Nitrogen in an interstitial position (N_i) in B1 MgO (in the growth environment that most promotes this defect) was studied in r2SCAN with HSE06 band edges, where its defect formation energy E^f for a mid-gap Fermi level equals 7.40 eV.